Calculated properties

- Cd3Zn4S4Se3 (R3m): PBEsol calculated bandgap energy 0.7 eV
- polydymite (Ni3S4), -2.4% (001) biaxial strain, out-of-plane dimension fixed: SevenNet-l3i5 (machine-learned potential) energy relative to the unstrained structure 15.36 meV atom⁻¹, mean in-plane stress (negative in compression) -7.286 GPa
- ordered Mg0.75Cd0.25O (P2/m): LDA (remark: doubtful: it includes the strain energy of another functional's geometry) formation energy per atom -2.4 eV per atom
- Pb2ZrTiO6 (P4mm): PBEsol ρ 7.965 g/cm^3, ⟨d_NN⟩ 2.035 Å, a-axis lattice constant 5.629 Å, c 4.273 Å, shortest distance between lead and a neighbouring atom 2.515 Å
- AlH6La (R-3m), under biaxial strain of +0.5% in the (0001) plane: PBEsol energy relative to the unstrained structure 0.174 meV atom⁻¹, mean in-plane stress (negative in compression) 0.837 GPa
- Zn2SiGeN4 (Pc), -1% biaxial strain in the (001) plane: HSE06@PBE calculated bandgap energy 4.3 eV
- Au2GeS3 (Fdd2): PBEsol hole eff. mass (directional harmonic avg.) 0.859 m_0, relative energy vs. the Cc polymorph -25.13 meV atom⁻¹
- rock-salt ScBi (Fm-3m): SevenNet-0 (machine-learned potential) B_0 53 GPa
- Al6N5P (Cm): SCAN hole eff. mass (directional harmonic avg.) 0.385 m_0
- MoS5SeW2, atomically thin sheet, uniaxial ε = -0.5% along the shortest lattice translation: HSE06@PBE (remark: doubtful) valence band maximum below the vacuum level 5.9 eV
- ordered Sc0.8Al0.2N (C2/m): LDA mean atomic volume 10 Å3/atom
- Si2Ti (Fm-3m): PBEsol net magnetization 0.1 μB/atom